Calculations on WCrO6 (Pm) with PET-OMAD-S+D3(BJ) (machine-learned potential) yield a frequency of the lowest Γ-point optical mode (negative values denote imaginary frequencies) of 28.86 1/cm.
With PET-OMAD-S (machine-learned potential), we obtain for ZrCoBi (F-43m) (uniaxially strained by -1.5% along [110]) a frequency of the lowest Γ-point optical mode (negative values denote imaginary frequencies) of 177.2 1/cm.
Calculations on SrLaInO4 (I4mm) with DFT (PBEsol) yield a frequency of the lowest Γ-point optical mode (negative values denote imaginary frequencies) of -101.9 1/cm, an orientationally averaged electronic relative permittivity εr,∞ of 4.533, a mean long-wavelength refractive index of 2.129 and a Δn (ne − no) of 0.077.
With PET-OMat-S (machine-learned potential), we obtain for InAl2N3 (P3m1) a frequency of the lowest Γ-point optical mode (negative values denote imaginary frequencies) of 113.2 1/cm.
Calculations on an atomically thin sheet of NbSe2 with revPBE yield a frequency of the lowest Γ-point optical mode (negative values denote imaginary frequencies) of 121.5 1/cm.
With r²SCAN+rVV10, we obtain for MgO (P4/nmm) (remark: doubtful: the result may have an error that comes from the set-up or the analysis) a frequency of the lowest Γ-point optical mode (negative values denote imaginary frequencies) of 325.3 1/cm.
With SevenNet-l3i5 (machine-learned potential), we obtain for Li4YVO6 (C2) a frequency of the lowest Γ-point optical mode (negative values denote imaginary frequencies) of 65.93 1/cm.
Calculations on PbO (P4/nmm) (on the lattice of SnO) with r²SCAN+rVV10 yield a frequency of the lowest Γ-point optical mode (negative values denote imaginary frequencies) of 98.68 1/cm.
Calculations on InGaPAs (R3m) (+2.4% biaxial strain in the (0001) plane) with PBE+D3(BJ) yield a frequency of the lowest Γ-point optical mode (negative values denote imaginary frequencies) of 54.56 1/cm.
With DFT (PBEsol), we obtain for LiCaP (P-62m) (+1% (0001) biaxial strain) a frequency of the lowest Γ-point optical mode (negative values denote imaginary frequencies) of 147.4 1/cm.
Calculations on SrAgNiAs2 (I-4m2) ((001) biaxial strain, ε∥ = +2%, ε⊥ = 0) with DFT (PBEsol) yield a frequency of the lowest Γ-point optical mode (negative values denote imaginary frequencies) of 22.69 1/cm.
With CHGNet 0.3.0+D3(BJ) (machine-learned potential), we obtain for HfSnO4 (Cmmm) (+0.8% biaxial strain in the (001) plane) a frequency of the lowest Γ-point optical mode (negative values denote imaginary frequencies) of 96.98 1/cm.
With r2SCAN meta-GGA, we obtain for ScAlN2 (Pna21) a frequency of the lowest Γ-point optical mode (negative values denote imaginary frequencies) of 164.0 1/cm, an orientationally averaged electronic relative permittivity εr,∞ of 5.363 and a mean long-wavelength refractive index of 2.316.
Calculations on W2Pt (Fm-3m) with SevenNet-l3i5 (machine-learned potential) yield a frequency of the lowest Γ-point optical mode (negative values denote imaginary frequencies) of 74.57 1/cm.
With PET-OMAD-S (machine-learned potential), we obtain for Ag2SnPbI6 (P4/m) a frequency of the lowest Γ-point optical mode (negative values denote imaginary frequencies) of -72.22 1/cm.
With WC, we obtain for marcasite-type RuAs2 (Pnnm) a frequency of the lowest Γ-point optical mode (negative values denote imaginary frequencies) of 126.9 1/cm.
With DFT (PBEsol), we obtain for cubic LaH2 a frequency of the lowest Γ-point optical mode (negative values denote imaginary frequencies) of 837.8 1/cm.
With DFT (PBE), we obtain for BaAg2Se2 (I4/mmm) (-2% (001) biaxial strain) a frequency of the lowest Γ-point optical mode (negative values denote imaginary frequencies) of 43.66 1/cm.
With PET-MAD-S 1.6 (machine-learned potential), we obtain for Na2MgZn (P63/mmc) (at the lattice parameters of Na2MgCd) a frequency of the lowest Γ-point optical mode (negative values denote imaginary frequencies) of 49.33 1/cm.
With MACE-MPA-0 (machine-learned potential), we obtain for Nb2TaMoP4 (P-6m2) a frequency of the lowest Γ-point optical mode (negative values denote imaginary frequencies) of 52.24 1/cm.
Calculations on Al3As2Sb (Imm2) (+2% uniaxial deformation along [010], cell otherwise fixed) with MACE-MPA-0 (machine-learned potential) yield a frequency of the lowest Γ-point optical mode (negative values denote imaginary frequencies) of 79.34 1/cm.
Calculations on In3BP4 (P-43m) with DFT (PBEsol) yield a frequency of the lowest Γ-point optical mode (negative values denote imaginary frequencies) of 69.54 1/cm and a Δn (ne − no) of 0.000.
Calculations on GaS (R-3m) (-2.4% (0001) biaxial strain) with PBE+D3(BJ) yield a frequency of the lowest Γ-point optical mode (negative values denote imaginary frequencies) of 70.15 1/cm.
With MACE-MPA-0+D3(BJ) (machine-learned potential), we obtain for Al4PSb3 (Pmm2) (+1% (001) biaxial strain) a frequency of the lowest Γ-point optical mode (negative values denote imaginary frequencies) of 62.34 1/cm.